## α-Al2O3 [R-3c], interstitial H, charge 0, spin 1/2, about S6 symmetry, nucleus: Al with 6 O at 1.85 to 1.97 Å, 5.51 Å from the atom with the most spin, mean of 6 alike
PBEsol on HSE06 geometries results
remark: this charge is never the stable one; the isotropic part lacks core polarization
isotropic hyperfine parameter a for ²⁷Al: 2.15 MHz
b(²⁷Al) = (A∥ − A_iso)/2: 0.14 MHz